Simulation summary

| Compound | Symmetry | Method | Remark | Magnetic moment per atom [μ_B/atom] |
|---|---|---|---|---|
| Y18MnMo5O36 | P-1 | r2SCAN+U | the magnetic order is undecided | 0.1 |
| La2TbAu2As4 | Cm | DFT (r2SCAN) | 4f moments left out | 0.0 |
| triclinic KMo2O5 (potassium molybdenum oxide) | No. 2 | r2SCANh | - | 0.0 |
| SrMo4Re2Se8 | P-1 | DFT (r2SCAN) | - | 0.0 |
| tetragonal TlCu2Te2 (thallium copper telluride) | No. 139 | r2SCAN+rVV10 | - | 0.0 |
| SrMgGe | P4/nmm | DFT (r2SCAN) | - | 0.0 |
| orthorhombic Ca7Al4Ge6 (calcium aluminum germanide) | No. 65 | DFT (r2SCAN) | - | 0.0 |
| hexagonal InAs2O6 | No. 173 | hybrid DFT (HSE06) | - | 0.0 |
| MgFe2O3 | Cmcm | r2SCAN+U | - | 0.0 |
| HfZr3C4 | Pm-3m | DFT (PBEsol) | - | 0.0 |
| orthorhombic CuSiAsTe | No. 31 | DFT (r2SCAN) | - | 0.0 |
| triclinic LiZn5BeAl3As2S8 | No. 1 | DFT (r2SCAN) | - | 0.0 |
| triclinic Nb2O4(CO3) | No. 2 | DFT (r2SCAN) | - | 0.0 |
| orthorhombic La3RhC4 (lanthanum rhodium carbide) | No. 71 | r2SCAN+rVV10 | - | 0.0 |
| rhombohedral AcHf2NbN4 (actinium hafnium niobium nitride) | No. 166 | DFT (r2SCAN) | - | 0.0 |
| tetragonal CaMgHf2O6 (calcium magnesium hafnium oxide) | No. 137 | DFT (r2SCAN) | - | 0.0 |